Simulation summary

## hexagonal UNi₃(0001) surface (P6₃/mmc, #194)
r2SCAN results
work function: 3.51 eV

## tetragonal BaPd₂Ge₂(001) surface (I4/mmm, #139)
PBEsol results
work function: 1.61 eV

## tetragonal Mg₅Tl₂Ga(001) surface (I4/mcm, #140)
r2SCAN results
work function: 3.77 eV

## YNbB4 (Pmmm), (021) surface
r2SCAN results
work function: 4.22 eV

## rhombohedral ZrPt₃(0001) surface (R3̄m, #166)
r²SCAN+rVV10 results
work function: 5.05 eV

## cubic ScTiOs₂(211) surface (Fm3̄m, #225)
PBEsol results
work function: 3.95 eV

## tetragonal Y₂ZnAs₄(111) surface (P4̄m2, #115)
PBEsol results
work function: 4.14 eV

## tetragonal OsIr₂Al₂Ge₅(211) surface (I4/mmm, #139)
r2SCAN results
work function: 4.52 eV